DFT results

The (10-13) face of SnCu<sub>2</sub>Th (No. 194) was studied in r2SCAN, where its surface formation energy equals 1.43 J/m². The (100) face of CuMnZr<sub>4</sub> (No. 124) was studied in r2SCAN, where its surface formation energy equals 1.73 J/m². The (10-10) face of MgCa<sub>2</sub>SrSi<sub>2</sub>O<sub>8</sub> (No. 147) was studied in r2SCAN, where its surface formation energy equals 1.23 J/m². Within r2SCAN, the (100) face of GaCa<sub>2</sub>GeN (No. 11) is found to have a surface formation energy of 0.75 J/m². The (230) face of Al<sub>2</sub>MgGeN<sub>4</sub> (No. 31) was studied in r2SCAN, where its surface formation energy equals 2.14 J/m². Within r²SCAN+rVV10, the (110) face of Pb<sub>3</sub>SiTe<sub>4</sub> (No. 221) (remark: perhaps lowered by a distortion) is found to have a surface formation energy of 0.33 J/m². The (210) surface of SrSiO3 (Pm-3m) was studied in r2SCAN, where its surface formation energy equals 0.59 J/m². The (103) surface of ThCr2Si2-type LaCo2Si2 (I4/mmm) was studied in r2SCAN, where its surface formation energy equals 1.40 J/m².